ordered TaAs0.5P1.5 (space group P1) by LAK (remark: doubtful: it includes the strain energy of another functional's geometry) → alloy formation enthalpy from the C2/m parent compounds TaAs2 and TaP2 8.713 meV per atom
Ta4As5P3 (space group P1) by LAK (remark: doubtful: it includes the strain energy of another functional's geometry) → alloy formation enthalpy from the C2/m parent compounds TaAs2 and TaP2 16.84 meV per atom